Li2PaWO6 (P-1) was studied in r²SCAN, where its C11 equals 205 GPa, its C12 equals 71.5 GPa, its C13 equals 98.9 GPa, its C22 equals 203 GPa, its C23 equals 113 GPa and its C33 equals 245 GPa.